| Formula | Functional | Interface energy [J/m²] |
|---|---|---|
| Ga deposited on 4H-SiC(0001) | r2SCAN | 1.42 |
| HfRh3 on Ge(110) | r2SCAN | 0.22 |
| RhTe deposited on Ge(100) | r2SCAN | 0.30 |
| Nb5Si3 deposited on Si(111), with interfacial Pt | r2SCAN | 0.90 |
| CaGe2 on Si(111) | r2SCAN | -0.20 |
| PdCu3 on c-BN(001) | r2SCAN | 4.90 |
| TiSi deposited on Si(110), with interfacial As | r2SCAN | 1.24 |
| Mo3P on F-terminated diamond(001) | r2SCAN | -2.13 |
| TiPt3 deposited on InAs(100) | r2SCAN | 0.60 |
| Pd2Si deposited on InAs(100) | r2SCAN | 0.78 |
| Cu2Sb on O-terminated diamond(110) | r2SCAN | 1.71 |
| Zr3In deposited on β-Ga2O3(100) | r2SCAN | -5.09 |
| Na deposited on InAlAs2(001) | r2SCAN | -0.93 |
| Mo on F-terminated diamond(001) | r2SCAN | -0.80 |
| YIn deposited on GaN(000-1) | r2SCAN | 0.28 |
| YIn deposited on GaAs(100) | r2SCAN | -1.22 |
| Hf2Cu deposited on InP(100) | r2SCAN | -0.57 |
| LaB6 on Ga2AsP(110) | r2SCAN | 1.40 |
| NbB2 deposited on diamond(100) | r2SCAN | 4.33 |
| TiGa3 deposited on Ga2AsP(110) | r2SCAN | 1.06 |
| NiSi on Si(110), with segregated F | r2SCAN | 0.24 |
| Cr deposited on GaP(110) | r2SCAN | 1.10 |
| α-FeSi2 deposited on AlSb(110) | r2SCAN | 1.92 |
| LaIr2 deposited on 3C-SiC(110) | r2SCAN | 2.01 |
| Li deposited on In2AsP(110) | r2SCAN | -2.96 |
| ScRh deposited on Si(100) | r2SCAN | 0.39 |
| Ni5Ga3 deposited on InP(110) | r2SCAN | 0.91 |
| Rh2Ge on InGaAs2(001) | r2SCAN | 0.83 |
| CaSi on GaAs(001) | r2SCAN | -0.49 |
| Zr5Si3 deposited on GaAs(110) | r2SCAN | 0.02 |
| Re on AlN(0001) | r2SCAN | 3.14 |
| CrB2 deposited on 3C-SiC(100) | r2SCAN | 1.80 |